crystal; case; method; remark; soft-mode wavenumber along a [cm-1]; frequency of the b-polarised soft phonon [cm-1]; soft-mode frequency along the c axis [cm-1]; soft-mode fraction of the ionic dielectric constant along a; fraction of the b-axis ionic permittivity due to the soft mode; relative contribution of the soft mode to the lattice dielectric constant along c
perovskite polymorph of LaScO₃; epitaxial (110) film, 0% in-plane biaxial strain, P-1 symmetry, axes apc ≤ bpc; DFT (LDA); "the same calculation in r2SCAN+rVV10 missed its lab check; r2SCAN+rVV10 missed a lab check of how strain shifts anatase's soft mode"; 139; 161; 161; 0.60; 0.29; 0.28
perovskite-phase SrTiO₃ with Ti and O vacancies (1 and 2, respectively, per 8 formula units); most stable configuration found, fully relaxed, P1 symmetry, pseudocubic a ≤ b ≤ c; r2SCAN+rVV10; "this method missed its lab check; the cell is polar, so this may be a frozen ferroelectric's response; omits the quantum motion that keeps real SrTiO3 non-polar"; 86; 81; 155; 0.13; 0.11; 0.13